We ran DD-RSH-CAM on BeSiO$_3$ in #39 and found that its calculated minimum direct energy gap less the fundamental gap with the dielectric-dependent range-separated hybrid DD-RSH-CAM is 0.19 eV.

We ran DFT (r2SCAN) on MgMn$_2$B$_2$ in #127 and found that its theoretical density is 4.94 g/cc, its decomposition energy (negative if stable) is 299 meV per atom, its cohesion energy is 4.19 eV/atom and its DOS(E$_F$) is 0.26 per eV per atom.

We ran DFT (r2SCAN) on silver(I) selenide (Ag$_2$Se) in #15 and found that its total magnetic moment per atom is 0.00 Bohr magnetons per atom.

We ran r²SCAN+rVV10 on K$_2$BaSnS$_4$ in #121 and found that its calculated bandgap energy is 2.93 eV. Measurements on K2BaSnS4 (trigonal, R3c) find a band gap of 3.09 eV.